Crystal  System  Method  Remark  Transition level above valence band of In0.5Ga0.5As (0/-1) [eV]
As on Ga's site with added H near the interface of Al2O3 on cation-terminated In0.5Ga0.5As(001)  0.6 Å into the In0.5Ga0.5As from interface 1, the upper cation-terminated (001) face of In0.5Ga0.5As against Al2O3  r2SCAN  one site in one model; one charge is only metastable; the passivant doesn't stay bonded at the defect; the same calculation in HSE06 missed its lab check  0.73